Calculated properties

Calculations on Lu2AlSi2 [#71] with PBEsol yield a ratio of the highest to the lowest resistivity by direction of 2.74, a phonon-limited resistivity at 300 K along the best direction of 13.57 μΩ cm, a resistivity at 300 K of a square wire 8 nm wide of 21.6 μΩ cm, a Drude lifetime of the electrons at 300 K of 12.0 fs, a plasma energy in PBEsol of 4.42 eV and a phonon-limited resistivity at 77 K by Ziman's formula of 2.66 μΩ cm.
With r2SCAN+rVV10, we obtain for CsLi(N3)2 [#11] a formation energy of -0.22 eV/atom.
Calculations on In2NbMoS4 [Pmm2] with r2SCAN, from the optical spectrum yield a plasma energy of the free electrons of 4.61 eV.
Calculations on Ba3SrPtHg3 [#166] with r2SCAN+rVV10 yield a volume of 31.7 Å³/atom.